DFT results

Crystal; Space group; Theory; ΔEf [eV/atom]
hexagonal ordered Hf0.75Zr0.25; #194; r²SCAN; 0.01
orthorhombic CsMnThS3; #63; r2SCAN+rVV10; -1.72